compound & space group & system & functional & remark & result \\
\hline
Fr₂AgAuCl₆ & I4/mmm & (1 0 0) surface, 7.2 Å film & r²SCAN+rVV10 & - & ionisation energy 6.6 eV \\
Sc₂Mn₃Zn₄ & Fmmm & - & AM05 & - & DOS near EF (about ±0.4 eV) 0.755 states/eV per atom \\
ZrNb₃CN₃ & P3m1 & - & MS-B86bl & - & DOS near EF (about ±0.4 eV) 0.371 states/eV per atom \\
VWMo₂Si₈ & Cmm2 & (0 1 0) surface, 3.9 Å film & HSE06 & doubtful: it includes the strain energy of another functional's geometry & surface energy 2.7 J m-2 \\
Zr₄Ag₃ & I4/mmm & (1 0 0) surface, 5.0 Å film & r2SCAN & - & surface energy 1.7 J m-2 \\
Hf2TiZrO8 & I-4 & neutral Zr-on-Hf antisite (8-fold site), 48-atom cell & vdW-DF-C09 & - & computed largest spacing between adjacent energy levels near the Fermi level 3.441 eV; computed HOMO-LUMO gap 3.441 eV \\
Ta₂VSi₂ & P4/mbm & (1 0 0) surface, 12.9 Å film & PBEsol & - & DOS near EF (about ±0.2 eV) 0.672 states/eV per atom \\
Au₉Ag₂Sn & P4/mmm & - & r2SCAN & - & DOS near EF (about ±0.4 eV) 0.322 states/eV per atom \\
InAl₃Sb₄ & Cm & (0 1 0) surface, 8.9 Å film & HSE12 & - & computed smallest direct gap 1.958 eV \\
BaAu₃Bi₃ & P6₃/m & (0001) surface, 12.0 Å film & r2SCAN & - & DOS near EF (about ±0.2 eV) 0.257 states/eV per atom \\
Co₃Sn₂Se₂ & R-3m & iodine substitutional on selenium, 1 in 8 & optB88-vdW & - & DOS near EF (about ±0.4 eV) 0.678 states/eV per atom; spin polarisation near the Fermi level 6.59 % \\
Mg2Cd3STe4 & R3m & - & TM & - & mh* (harmonic average over directions) 0.316 m₀ \\
Mg₂Cd₃Se₂Te₃ & Imm2 & (1 0 0) surface, 8.9 Å film & PBEsol & doubtful: the cells may differ in a second way, such as a distortion that only some of them made, so their differences needn't come from the stated change & surface energy 0.3 J m-2 \\
Ag₃O₂ & R-3m & - & mTASK & - & computed Eg 0.0 eV \\
Cs₄BeP₂ & R-3m & (10-10) surface, 8.6 Å film & HLE16 & - & EA 1.5 eV \\
YMn₄Si₂ & Cmmm & - & PBEsol & without LO-TO splitting & top zone-centre optical mode 453 1/cm \\